Computed values

- InGaZnO₄ [No. 10], vanadium on the Ga site, Ga and Zn ordered in rows, charge +2, atom: Ga with 5 O at 1.87 to 2.09 Å, 3.3 Å from the defect: r2SCAN ΔSCF (remark: such values missed their lab check, which had only other elements) core-level Ga 2p binding-energy shift (relative to the perfect crystal) 0.78 eV, initial-state part of the Ga 2p shift (relative to the perfect crystal) 0.83 eV, final-state (screening) part of the Ga 2p shift (relative to the perfect crystal) -0.05 eV